DFT results

formula, symmetry, system, method, remark, result
Pca2₁ Hf0.5Zr0.5O2 with 3.12% Ge on the cation sites, -, "stress-free, one quasi-random Zr16Hf15GeO64 cell", DFT-HSE06, not checked against measurements, average high-frequency dielectric constant ε∞ 4.54
"NH2/NH-terminated β-Si3N4(0001) (6.0 NH2/nm², 6.0 NH/nm²)", -, "etch step (*N)SiF3 + H2(g) → *NH + SiHF3(g) (H2 breaking the last Si-N back bond; once the site has reacted with 2 HF; the site also has a dative bond), 1.50 nm² cell", HSE06-D3(BJ)//r2SCAN+rVV10, r2SCAN+rVV10 missed its lab check on barriers; the reference surface relaxed to a lower form, "activation energy from the adsorbed state 1.87 eV; barrier height relative to the separated reactants 1.78 eV; backward activation energy Ea,b (adsorbed products as reference) 1.68 eV"
the reaction CH2CN* → CHCN* + H* on Ni(111), -, -, optB88-vdW//rev-vdW-DF2, the same calculation in rev-vdW-DF2 missed its lab check, energy barrier for the surface reaction from the adsorbed initial state 0.93 eV
"cerium-doped tetragonal-phase HfO2 (P42/nmc), doping level 6.25% of cation sites", -, "clamped to the polar phase's (111) plane at -3% biaxial strain, in its own lowest orientation, one quasi-random Hf30Ce2O64 cell", r2SCAN+rVV10, "the tetragonal cell is distorted, and is tetragonal only on average", effective coordination number of Ce 6.9; average bond length of Ce 2.279 Å; effective coordination number of Hf 6.4; average bond length of Hf 2.124 Å; effective coordination number of O 3.3; average bond length of O 2.133 Å
free-standing wurtzite (P6_3mc) AlN(0001) slab with 6 cation layers, -, "2×2 cell, with 4 × (F⁻ added on the positive face and H⁺ added on the negative face) per 33 Å² cell", r2SCAN+rVV10, not checked against measurements; includes the effect of the field from its faces' net charge, "half the slab's total excess 2D stress along the 6.20 Å lattice vector (tensile positive) 4.24 N/m; half the slab's total excess 2D stress perpendicular to the 6.20 Å lattice vector (tensile positive) 4.25 N/m; absolute off-diagonal in-plane component of the excess stress tensor per face, with one axis along the 6.20 Å cell edge 0.04 N/m"
amorphous InGaZnO4 (cooled at 3 K/ps), -, "Ga atom (with a share of the trapped electrons; neighbours O at 1.90, 1.94 and 1.97 Å; nearest metal In at 2.71 Å; 1.58 Å from the defect) at an O vacancy holding one H (charge -1; as H on metal; the missing O was bonded to 1 In and 2 Ga; nearest metals Ga at 1.6 Å, In at 1.6 Å, Ga at 2.2 Å, In at 3.1 Å and Ga at 3.6 Å)", DFT-r2SCAN, "such values missed their lab check; a learned potential made the glass; metals trap two of the electrons, and in HSE06 such forms are almost never as stable as charge +1", ⁷¹Ga quadrupole coupling C_Q (eQV_zz/h) -22.0 MHz; EFG tensor asymmetry 0.06
PtAl, "P213, cubic", "free-standing 0.56 nm thick (111) film, 8 atomic layers, unlike faces with the top one Pt-terminated and cut 0.87 Å above the next Al layer", PBEsol on rescaled r2SCAN geometries, not checked against measurements, "energy per atom relative to the bulk crystal at 0 K 0.645 eV per atom; energy relative to bulk, normalised to the nominal surface area (T = 0 K) 2.01 J/m²"
O-deficient orthorhombic Pca2_1 HfO2 with uncompensated vacancies on 3.12% of the O sites, -, "(111) film at -2% biaxial strain, Hf32O62 cell, uniform polarization reversal through the tetragonal structure", r2SCAN+rVV10, this method missed its lab check; real films switch at far lower fields, "ideal coercive field from the steepest point of the switching energy profile, forward 15.8 MV/cm; backward intrinsic coercive field (maximum-slope estimate from the switching path) 16.1 MV/cm"
hexagonal wurtzite GaN with a cation-site Zn fraction of 2.08% and an anion-site O fraction of 2.08%, -, "stress-free, one quasi-random Ga47ZnN47O cell", DFT-r2SCAN, not checked against measurements, kt² 1.4 %
otherwise bare anatase TiO2(101) slab carrying 5.2 adsorbed HBr per nm², -, 1.16 nm² cell, r2SCAN+rVV10, from a provisional projection, "mean ICOHP of the intact Ti–O back bonds before modification, for surface Ti bonded to 1 Br of the added atoms -4.78 eV; mean ICOHP per intact Ti–O back bond in the modified surface, surface Ti carrying 1 added Br -4.03 eV"
amorphous HfO2 with 6.7 OH per nm², -, "reaction [C2H3O2]* + Ru(EtCp)2 → EtCp* + [C2H3O2]Ru(EtCp)* (Ru(EtCp)2 = bis(ethylcyclopentadienyl)ruthenium) at a full inhibitor layer of acetic acid (bound by AcOH + OH* → C2H3O2* + H2O; 6.7 per nm²), less one molecule per cell,, 1.19 nm² cell, gas at 10 Pa", transition-state theory on rev-vdW-DF2//r2SCAN+rVV10, "not checked against measurements; from a constrained structure, not a true saddle; one patch of a glass that a learned potential made; with estimated vibrations", "log k (base 10, k in s⁻¹) for the surface reaction from the adsorbed state at 250 °C -31.4"
gas-phase reaction SbH2Me → SbH + CH4, -, -, ωB97M-V//PBE0-D3(BJ), not checked against measurements; the products need a change of spin, one-step enthalpic barrier at 298 K 185.7 kJ/mol; Gibbs activation energy of the one-step reaction at 298 K and 1 bar 184 kJ/mol; Gibbs activation energy of the one-step reaction at 500 K and 1 bar 183 kJ/mol; Gibbs activation energy of the one-step reaction at 700 K and 1 bar 183 kJ/mol